Calculations on FeOCl-type TiNBr with r2SCAN+rVV10 yield an energy of formation of -1.64 eV per atom. With DFT-r2SCAN, we obtain for Tl2PbGeI6 in R3 an energy of formation of -0.59 eV per atom. Calculations on NaLi2H3 in P-3m1 with r2SCANh yield an energy of formation of -0.38 eV per atom. Calculations on DyNbN2 in P6_3/mmc with DFT-r2SCAN yield an energy of formation of -1.68 eV per atom. Calculations on KCu2S2 in Imm2 with DFT-r2SCAN yield an energy of formation of -0.63 eV per atom. With DFT-r2SCAN, we obtain for SrLuS2 in R-3m an energy of formation of -2.24 eV per atom. With DFT-r2SCAN, we obtain for Ba2BiInO6 in Fm-3m an energy of formation of -2.14 eV per atom. With DFT-r2SCAN, we obtain for CsHF2 in Immm an energy of formation of -2.40 eV per atom. Experimentally, CsHF2 (I4/mcm) has a formation enthalpy of -904.2 kJ/mol (298 K). With r2SCAN+rVV10, we obtain for YSiCl in P-3m1 an energy of formation of -1.58 eV per atom. With r2SCAN+rVV10, we obtain for Ag3TeS3I in R3m an energy of formation of -0.11 eV per atom. With DFT-r2SCAN, we obtain for Li2NiGe3 in P6_3/mmc an energy of formation of -0.24 eV per atom. Calculations on Li2AuGa2 in R-3m with DFT-r2SCAN yield an energy of formation of -0.45 eV per atom.